DFT results

| Formula | Space group | System | Method | Remark | Result |
|---|---|---|---|---|---|
| Ti3MoGa2 | Cmmm, no. 65 | - | DFT-LDA | - | calculated band gap 0.00 eV |
| SrTiF6 | R-3m | on the lattice of SrCrF6 | HSE06 hybrid DFT | - | calculated smallest direct gap 6.743 eV |
| Rb2SnH5F | I4mm, no. 107 | - | DFT-LDA | - | hole mass (harmonic mean over directions) 0.764 m_e |
| Ni2PtAl3 | P3m1, no. 156 | - | HSE06 hybrid DFT | - | volume 13.5 Å³/atom |
| Al2GaN2As | I4mm, no. 107 | - | r2SCAN meta-GGA | - | energy of formation -0.29 eV/atom |
| 3R-silver gallium oxide | - | - | MVS | - | mean electron mass 0.37 m_e |
| Sc4Ir3 | R-3m, no. 166 | -0.5% uniaxial deformation along [11-20] | DFT (PBEsol) | - | density of states within about 0.2 eV of the Fermi level 0.571 states/eV per atom; energy relative to the unstrained cell 0.185 meV/atom; uniaxial stress, positive in tension -0.681 GPa |
| BaAl | P-1 | - | SevenNet-0 (machine-learned potential) | - | bulk modulus 23 GPa |
| Mg2TiO4 | P4122 | - | HSE06 hybrid DFT | - | volume 10.7 Å³/atom |
| μ-Ta7Fe6 | - | - | DFT (PBEsol) | - | volume 14.1 Å³/atom |
| Hf3Mn2Ag | P4/mmm, no. 123 | external pressure of 5 GPa | DFT (PBEsol) | - | reflectance at 589 nm 54.60 %; refractive index at 589 nm 3.909; extinction coefficient at 589 nm 3.216; refractive index at 193 nm 1.420; extinction coefficient at 193 nm 2.556 |
| SrO2 | I4/mmm | at 6 GPa | HSE06 hybrid DFT | - | calculated band gap 4.56 eV |
| CaPb2Te3 | Immm, no. 71 | -1% uniaxial deformation along [010] | TASK | - | hole mass (harmonic mean over directions) 0.207 m_e |
| Ti3Bi2Sb | Cmcm, no. 63 | using the Hf3Bi2Sb cell parameters | DFT (PBEsol) | - | density of states within about 0.4 eV of the Fermi level 0.862 states/eV per atom |
| Sn4C3O | Cmmm, no. 65 | - | r2SCAN meta-GGA | - | volume 14.0 Å³/atom |
| WNi2Si2 | I4/mmm | - | SCAN | doubtful: it includes the strain energy of another functional's geometry | energy of formation -0.19 eV/atom |